Simulation summary

Crystal & Symmetry & Case & Functional & Result & experiment \\
\hline
simple cubic elemental tin & - & nonmagnetic calculation & DFT (r2SCAN) & ΔE$_f$ 0.14 eV atom⁻¹ & Sn (gray, Fd-3m): formation enthalpy = -0.5 kcal/mol (298 K) \\
TaFe$_2$ & Fd-3m, cubic & (2 1 1) face & DFT (r2SCAN) & surface energy per unit area 2.97 J/m^2 & - \\